Calculations on scandium tantalate (Cmc21) with revTPSS (remark: doubtful) yield a hole mass (harmonic mean over directions) of 1.465 m_e.
Calculations on Si7C4Ge3 (Cm) (+1.5% uniaxial strain parallel to [001]) with GGA-PBE yield a density of states within about 0.4 eV of the Fermi level of 0.134 states/eV per atom, an energy relative to the unstrained cell of 1.296 meV/atom and a uniaxial stress, positive in tension of 2.237 GPa.